First-principles data

| Crystal | Case | Method | Atomic-sphere magnetic moment of the SiCl group at t = 111.53 fs [μ_B] | Atomic-sphere magnetic moment of the SiCl group at t = 142.33 fs [μ_B] |
|---|---|---|---|---|
| (100) silicon substrate, originally bare with buckled dimers in a p(2×2) pattern, that has taken up 3.4 × 10¹⁴ HCl/cm² | recoil ejection of SiCl from the surface, SiCl group with 3 Si–Si bonds to the solid and its Si at 1.95 Å below the outermost atom, launched as a whole with 10.13 eV along the outward normal, 1.18 nm² surface cell, T = 0 K, single trajectory | r²SCAN molecular dynamics | 0.17 | 0.28 |